Simulation summary

formula  symmetry  functional  permittivity at 633 nm (ε1)  permittivity at 633 nm (ε2)
Pd3PtGe  C2/m, monoclinic  DFT-r2SCAN  -7.6  18
Ce2EuS2F4  I4/mmm, tetragonal  DFT-r2SCAN  4.6  0.21
YSc4Ga5  P4/mmm, tetragonal  DFT-r2SCAN  -1.1  26
Sc8SnS4  I4/m, tetragonal  DFT-r2SCAN  -0.36  12